Calculated properties

Within r²SCAN, low-density non-crystalline InGaZnO$_4$ (mass density 5.24 g/cm³) (defects: none) (remark: such values missed their lab check, which had only other elements; a learned potential made the glass) is found to have a site- and sample-averaged magnitude of the quadrupolar coupling C_Q for ¹¹⁵In (8 quenched samples) of 217 MHz, an average magnitude of the ¹¹⁵In quadrupole coupling constant C_Q, lowest of 8 melt-quenched structures of 206 MHz, a mean ¹¹⁵In NQCC magnitude (C_Q, highest of 8 quenched configurations) of 226 MHz and a scatter (1σ) of the mean size of the quadrupole coupling C_Q of ¹¹⁵In (over 8 quenched samples) of 7 MHz.